Computed values

PBEsol predicts that interstitial O at the metastable form of the coincidence interface of Al-terminated θ-CuAl2(001) with N-terminated WC-type TaN(0001) (solute coverage 1 atom per 1.08 nm², 3:15 coincidence cell, 15° rotation, TaN strained 0.1% and -3.7%) (remark: not checked against measurements; an idealized interface, with no sites tried inside the TaN; the clean interface may be only metastable; a lower structure may exist) has a segregation energy at the most stable site, relative to an interstitial site in bulk CuAl<sub>2</sub> (negative = favourable) of -0.67 eV.
r2SCAN+rVV10 predicts that interstitial F at the coincidence interface of Al-terminated θ-CuAl2(001) with two sheets of graphene (interfacial area of 1.08 nm² per solute, 3:20 surface-cell matching, rotated 15°, strains of 3.5% and -0.4% applied to the graphene) (remark: not checked against measurements; an idealized interface, with no sites tried inside the graphene) has a segregation energy at the most stable site, relative to an interstitial site in bulk CuAl<sub>2</sub> (negative = favourable) of -1.35 eV.